Computed values

Within optB88-vdW on rev-vdW-DF2 geometries, an ordered monolayer of the carboxylic acid C5H10O2 (R-COOH → RCOO* + ½ H2, R = butyl) on clean aluminum (111) surface (surface density 3.63 molecules per nm², 1 in each cell) (remark: this kind of calculation missed its lab check; such changes were mostly too negative; noisy by about 0.05 eV; a thicker slab binds a little more weakly) is found to have a change in work function on coating of -1.22 eV.
An O atom (bonded to 4 In; 2.96 Å from the defect) at an O vacancy with one H 3.3 Å away (charge -1; as H on metal; the missing O was bonded to 3 In and 1 Zn; the metals nearest to the vacant site are In at 1.7 Å, In at 2.1 Å, In at 2.5 Å, In at 2.7 Å and Zn at 3.7 Å) in amorphous In-Ga-Zn oxide (In:Ga:Zn = 3:1:2) was studied in HSE06 on r²SCAN geometries (remark: such values missed their lab check; a learned potential made the glass; it may ionize in a larger cell; metals trap two of the electrons, and in HSE06 such forms are almost never as stable as charge +1), where its quadrupole coupling C_Q of ¹⁷O equals 2.81 MHz.